Pd₃Au₂AgSn₆ (C2/m, no. 12) by DFT-r2SCAN => density of states within about 0.4 eV of the Fermi level 0.329 states/eV per atom
Ni₃InSn₂ (P6/mmm, no. 191), neutral Va_In, 36-atom supercell by DFT-PBEsol => density of states within about 0.4 eV of the Fermi level 0.490 states/eV per atom
HfTa₃ (P4/mmm, no. 123) by HISS => density of states within about 0.4 eV of the Fermi level 1.188 states/eV per atom, energy of mixing from Ta and Hf in the Im-3m structure 109.9 meV/atom
Au₄Ag₃Al (P4/mmm, no. 123), neutral Va_Ag (site 1 of 2), 32-atom supercell by DFT-PBEsol => density of states within about 0.4 eV of the Fermi level 0.284 states/eV per atom